Simulation summary

Formula  Space group  Case  Method  Remark  Result
rock-salt LiF(100)/tetragonal Cs2HgO2(001) stack, lattice match 2  -  -  r²SCAN+rVV10  -  W_sep 0.192 J m⁻²; minimum interfacial distance 3.10 Å; interface dipole Δ 0.449 eV
InAsP (P content 62.5%)–GeSn (Sn content 12.5%) heterointerface, pseudomorphic on In0.375Ga0.625As(110)  -  -  HSE06 + spin-orbit coupling  this method failed a lab check: barrier for electrons  Ec(Ge0.875Sn0.125) - Ec(InAs0.375P0.625) -0.173 eV
delafossite PtCoO2(0001)/post-perovskite CaPtO3(110) stack  -  -  r²SCAN+rVV10  -  minimum interfacial distance 1.94 Å; interface dipole Δ -0.141 eV
Zr2Ta2GaB6  P-6m2  (10-14) surface  r2SCAN  -  surface formation energy 2.7 J m⁻²
Na2FeAlO4  No. 7  -  r²SCAN+U  -  bulk modulus B 82 GPa
Pm-3m BaMoO3(100) on C2/m Ni3Sn4(001)  -  -  r²SCAN+rVV10  -  W_sep 1.68 J m⁻²; minimum interfacial distance 1.91 Å; contact potential across the interface -1.13 eV
Zr6CuSn2  No. 140  -  r²SCAN+rVV10  -  cell volume per atom 22 A^3/atom
I4/mmm Ba3In2O6(001) on Pbca PdSe2(001)  -  -  r²SCAN+rVV10 with HSE06 band edges  -  Ev(Ba3In2O6) - Ev(PdSe2) -0.736 eV